rev-vdW-DF2 run on OSiO adsorbed on the Al/Sc termination of Al3Sc(111) finished: shortest bond from adsorbate O to surface Al = 2.00 Å, shortest bond from adsorbate O to surface Sc = 2.17 Å, shortest bond from adsorbate Si to surface Al = 2.74 Å, O-Si bond length within the adsorbate = 1.81 Å
vdW-DF2 run on adsorbed MoOCl4 on clean NiAl(110), not dissociated, surface concentration 1.08E14 cm-2 (remark: at best metastable, as a reacted form is lower in r2SCAN+rVV10) finished: shortest bond from adsorbate O to surface Al = 1.82 Å
rev-vdW-DF2 run on OH adsorbed on the Al/Ir termination of IrAl(110) finished: shortest bond from adsorbate O to surface Al = 2.00 Å, shortest bond from adsorbate O to surface Ir = 2.32 Å, O-H bond length within the adsorbate = 0.98 Å
r2SCAN+rVV10 run on tricarbonyl(2,3-dimethylbutadiene)ruthenium adsorbed on amorphous Al2O3 with 7.2 OH per nm², not dissociated, surface concentration 0.90E14 cm-2 (remark: one small patch, and a learned potential made the glass; the surface is metastable, as it has a lower form) finished: shortest bond from adsorbate O to surface Al = 2.42 Å, largest change in Ru-C bond length on adsorption = 0.028 Å, largest change in C-O bond length on adsorption = 0.012 Å
r2SCAN+rVV10 run on C2H5OH adsorbed on bare Al(111), not dissociated, surface concentration 0.91E14 cm-2 finished: shortest bond from adsorbate O to surface Al = 2.02 Å, largest change in C-O bond length on adsorption = 0.033 Å
rev-vdW-DF2 run on H2O adsorbed on Al-terminated θ-CuAl2(001) finished: shortest bond from adsorbate O to surface Al = 2.03 Å, longest O-H bond length within the adsorbate = 1.00 Å
rev-vdW-DF2 run on PO adsorbed on the Al/Rh termination of RhAl(110) finished: shortest bond from adsorbate O to surface Al = 1.85 Å, shortest bond from adsorbate P to surface Rh = 2.30 Å, shortest bond from adsorbate P to surface Al = 2.55 Å, O-P bond length within the adsorbate = 1.60 Å